PBEsol predicts that a neutral iridium vacancy (V_Ir) (14-fold site) in Ir₃RhIn₄ (space group I4/mmm) (32-atom cell) has a DOS within ~0.4 eV of E_F of 0.475 states/eV per atom. rev-vdW-DF2 predicts that Zr substituting for Hf in ScHfCoZn (space group P4mm) (25% Zr) has a DOS within ~0.4 eV of E_F of 0.790 states/eV per atom and a spin polarization near the Fermi level of -2.38 %. PBEsol predicts that CaMgAg₂Au₃ (space group C2) has a DOS within ~0.4 eV of E_F of 0.329 states/eV per atom and an energy of mixing ΔE_mix (reference states: CaMgAg₅ and CaMgAu₅, both in space group I4̄m2) of -40.46 meV atom⁻¹. HSE06 predicts that RuRh2Pt (space group I4/mmm) has a DOS within ~0.4 eV of E_F of 0.848 states/eV per atom. LDA+U predicts that Ba substituting for Cs in Cs2KNiF6 (space group Fm-3m) (1 in 8) has a DOS within ~0.4 eV of E_F of 0.275 states/eV per atom, a spin polarization near the Fermi level of 98.29 %, a net μ_spin per cell of 4.999 μ_B and a highest spin magnetic moment among all atomic sites of 1.369 μ_B. LDA (VWN) gives Cu3Au-type PtNi₃ a DOS within ~0.4 eV of E_F of 1.640 states/eV per atom, a spin polarization near the Fermi level of -43.30 % and a highest spin magnetic moment among all atomic sites of 0.644 μ_B. PBEsol gives Nb₅Sn (space group C2/m) a DOS within ~0.4 eV of E_F of 0.852 states/eV per atom. r2SCAN gives As substituting for Ge in Fe3Ge (space group Pm-3m) (1 in 8) a DOS within ~0.4 eV of E_F of 0.447 states/eV per atom, a spin polarization near the Fermi level of -7.73 % and a highest spin magnetic moment among all atomic sites of 2.767 μ_B. PBEsol predicts that Zr4IrPt7Ag4 (space group Immm) (middle pair) has a DOS within ~0.4 eV of E_F of 0.372 states/eV per atom. LDA gives Nb₂Mo₂S₃Se₅ (space group P3m1) a DOS within ~0.4 eV of E_F of 0.460 states/eV per atom. MN15-L gives Sc₂HfN₃ (space group P3̄m1) a DOS within ~0.4 eV of E_F of 0.162 states/eV per atom. LDA gives a neutral titanium-on-tantalum antisite defect (Ti_Ta) in Ti₂Ta₃Ge₃ (space group P6₃/mcm) (32-atom cell) (remark: doubtful: the cells may differ in a second way, such as a distortion that only some of them made, so their differences needn't come from the stated change) a DOS within ~0.4 eV of E_F of 0.710 states/eV per atom.